Computed values

## Hf(MeCp)2(NH) adsorbed on Hf/N-terminated HfN(100)
r²SCAN+rVV10//rev-vdW-DF2 results
remark: the same calculation in rev-vdW-DF2 missed its lab check; an adsorbate's ring lies on the surface, and has nearly left its metal
formation energy (reference phases: Hf(s), CH4(g), NH3(g), H2(g)): 9.03 eV

## interstitial C near the interface of nitrided SiO2 on the polar faces of 4H-SiC, 5.6 Å into the amorphous SiO2 from interface 2, the C face, (000-1), of 4H-SiC against nitrided SiO2, bonded to 2 O + 1 Si at charge +2, bonded to 1 O + 2 Si at charge -2, Fermi level at the VBM of 4H-SiC, against graphite
HISS results
remark: one site in one model; includes a wider rearrangement of the stack; not checked against measurements
formation energy, charge state 0: 4.44 eV

## Al vacancy near the interface of SiO2 on polar Al0.25Ga0.75N surfaces, 3.9 Å into the Al0.25Ga0.75N from interface 2, the N face, (000-1), of Al0.25Ga0.75N against SiO2, at a site bonded to 4 N, Fermi level at the VBM of Al0.25Ga0.75N, against fcc Al
HSE06 results
remark: one site in one model; not converged with the cell's size; an unsure charge correction; a hybrid's energy for a metal is a doubtful reference; not checked against measurements
formation energy, charge state -3: 15.03 eV

## adsorbed H atom on the Al-terminated Al3Ti(110) surface precovered with 11.4 C atoms/nm², 1.4 nm² of surface per periodic cell
optB88-vdW//rev-vdW-DF2 results
remark: the same calculation in rev-vdW-DF2 missed its lab check on clean surfaces; the surface itself rearranges; may include a further rebuilding of the surface
reaction energy of formation from gaseous H2: -0.67 eV
weakening of adsorption relative to the clean surface (positive if weaker): -0.53 eV

## WO_ad on the Si termination of tetragonal WSi2(112) already bearing O adatoms at an areal density of 12.1 nm⁻², 1.24 nm² of surface per periodic cell
r²SCAN+rVV10//rev-vdW-DF2 results
remark: the same calculation in rev-vdW-DF2 missed its lab check on clean surfaces; the surface itself rearranges; the layer rearranges into a higher form than its reference, and a lower one may exist; may include a further rebuilding of the surface
E_form (ref. W(s), H2O(g), H2(g)): 1.48 eV
weakening of adsorption relative to the clean surface (positive if weaker): 1.85 eV

## Cu(cod) adsorbed on Al/Cu-terminated η2-CuAl(001) (axes b < c < a), cod: 1,5-cyclooctadiene
optB88-vdW//rev-vdW-DF2 results
remark: the same calculation in rev-vdW-DF2 missed its lab check
E_form (ref. Cu(s), CH4(g), H2(g)): 7.17 eV

## N on O's site near the interface of amorphous Al2O3 on amorphous InGaZnO4, 0.4 Å into the amorphous Al2O3 from interface 2, at a site bonded to 2 Al + 2 In, Fermi level at the VBM of amorphous InGaZnO4, against N2 molecules and O2 molecules
HSE06 results
remark: one site in one model; includes a wider rearrangement of the stack; an unsure charge correction; not checked against measurements
formation energy, charge state +5: -3.97 eV
formation energy, charge state +4: -2.76 eV

## AlH(EtCp) adsorbed on Al-terminated Ni2Al3(10-11)
r²SCAN+rVV10//rev-vdW-DF2 results
remark: the same calculation in rev-vdW-DF2 missed its lab check
E_form (ref. Al(s), CH4(g), H2(g)): 6.66 eV

## O vacancy near the interface in HfO2/SiO2/Si(001), 0.8 Å into the amorphous SiO2 from interface 3, the second interface of SiO2 with HfO2, at a site bonded to 2 Hf + 1 Si, Fermi level at the VBM of Si, against O2 molecules
HSE06 results
remark: one site in one model; the defect moves or rebonds away from this site; not converged with the cell's size; not checked against measurements
formation energy, charge state 0: 5.20 eV

## extra In atom at an interstitial site near the amorphous HfO2/amorphous In3GaZn2O8 interface, 0.5 Å into the amorphous HfO2 from interface 1, bonded to 5 O at charge +3, bonded to 5 O + 1 Zn at charge +1, Fermi level at the VBM of amorphous In3GaZn2O8, against tetragonal In
r2SCAN results
remark: one site in one model; includes a wider rearrangement of the stack; not converged with the cell's size; not checked against measurements
formation energy, charge state +1: 0.41 eV

## CH2NH2/NiAl(100) (Al-terminated)
rev-vdW-DF2 results
remark: this method missed its lab check
formation energy E_f with respect to gaseous CH4, NH3 and H2: -0.49 eV

## AlH(N(CH3)2) adsorbed on Al/Cu-terminated θ-CuAl2(101)
r²SCAN+rVV10//rev-vdW-DF2 results
remark: the same calculation in rev-vdW-DF2 missed its lab check
formation energy (reference phases: Al(s), CH4(g), NH3(g), H2(g)): 0.71 eV

## CH3CHOH* on Mo(110) with C5H5 preadsorbed at 2.3 nm⁻², 1.75 nm² of surface per periodic cell
r²SCAN+rVV10//rev-vdW-DF2 results
remark: the same calculation in rev-vdW-DF2 missed its lab check on clean surfaces
formation energy E_f with respect to gaseous CH4, H2O and H2: 1.23 eV

## interstitial H in amorphous In-Ga-Sn-O with an In:Ga:Sn atomic ratio of 4:1:1, mean of 3 sites, hydroxyl O bonded to 1 In + 1 Sn, E_F = E_CBM, relative to ½H2
HSE06 results
remark: a learned potential made the glass; not checked against measurements
formation energy of the defect in the +1 charge state: -1.45 eV

## interstitial chlorine in amorphous indium zinc oxide (In:Zn = 5:1), at a site where it rests at charge -1 as a chloride ion, with Cl bonded to In at 2.65 Å, In at 2.74 Å, In at 2.82 Å, In at 2.93 Å, Fermi level at the conduction band minimum, against ½Cl2
DD-PBE0 results
remark: a learned potential made the glass; not checked against measurements; one site in one model; includes a lasting rearrangement of the glass
formation energy of the defect in the -1 charge state: -0.15 eV

## O vacancy holding one H in amorphous In-Sn oxide (In:Sn = 5:1), site-averaged, E_F at the CBM, relative to ½O2 and ½H2
DD-PBE0 results
remark: a learned potential made the glass; not checked against measurements
formation energy of the defect in the +1 charge state: 2.72 eV

## CH2OH on acac-precovered Rh(111) (1.9 acac/nm²), 1.57 nm² cell, acac: acetylacetonate
optB88-vdW//rev-vdW-DF2 results
remark: the same calculation in rev-vdW-DF2 missed its lab check on clean surfaces
formation energy E_f with respect to gaseous CH4, H2O and H2: 0.80 eV

## PF adsorbate on the Co/Si-terminated CoSi2(110) facet
optB88-vdW//rev-vdW-DF2 results
remark: the same calculation in rev-vdW-DF2 missed its lab check
formation energy E_f with respect to gaseous HF, PH3 and H2: -1.01 eV

## interstitial oxygen in amorphous gallium zinc oxide (Ga:Zn = 2:1), at a site where it rests at charge 0 as a peroxide ion, with O bonded to Ga at 1.95 Å, Zn at 2.03 Å, Ga at 2.03 Å, and O bonded to Ga at 1.99 Å, Zn at 2.22 Å, Fermi level at the conduction band minimum, against ½O2
DD-PBE0 results
remark: a learned potential made the glass; not checked against measurements, and a related check on crystals missed; one site in one model; includes a lasting rearrangement of the glass
formation energy of the defect in the -2 charge state: -3.29 eV

## interstitial H in amorphous In-Sn-Zn-O with an In:Sn:Zn atomic ratio of 3:1:2, mean over sites, E_F = E_c, versus ½H2
r2SCAN results
remark: a learned potential made the glass; not checked against measurements; some of its traps are shallow in r2SCAN, and may ionise in a larger cell
formation energy of the defect in the -1 charge state: 0.96 eV

## O vacancy near the interface in ZrO2/SiO2/Si(001), 2.3 Å into the amorphous SiO2 from interface 3, the second interface of SiO2 with ZrO2, at a site bonded to 2 Si, Fermi level at the VBM of Si, against O2 molecules
HISS results
remark: one site in one model; includes a wider rearrangement of the stack; not converged with the cell's size; not checked against measurements
formation energy, charge state +2: 5.59 eV

## interstitial O in amorphous In-Ga-Zn-O with an In:Ga:Zn atomic ratio of 3:2:1, mean over sites, E_F = E_c, versus ½O2
r2SCAN results
remark: a learned potential made the glass; not checked against measurements, and a related check on crystals missed
formation energy of the defect in the -2 charge state: -0.68 eV

## an O vacancy near the interface of orthorhombic HfO2(100) on amorphous SiO2, 1.8 Å into the orthorhombic HfO2 from interface 2, at a site bonded to 3 Hf, Fermi level at the VBM of orthorhombic HfO2, against O2 molecules
HISS results
remark: one site in one model; not converged with the cell's size; not checked against measurements
formation energy, charge state +2: -2.25 eV
formation energy, charge state +1: 2.30 eV
formation energy, charge state 0: 6.99 eV
formation energy, charge state -1: 12.98 eV

## interstitially incorporated O2 molecule in amorphous indium-zinc oxide (In:Zn molar ratio of 1:1), at a site beside a void where it rests at charge 0 as a triplet O2 molecule, with O bonded to Zn at 2.30 Å, In at 2.46 Å, and O bonded to Zn at 2.47 Å, Fermi level at the conduction band minimum, against O2 gas
HSE06 results
remark: a learned potential made the glass; not checked against measurements, and a related check on crystals missed; without dispersion; one site in one model
formation energy of the defect in the -1 charge state: 1.37 eV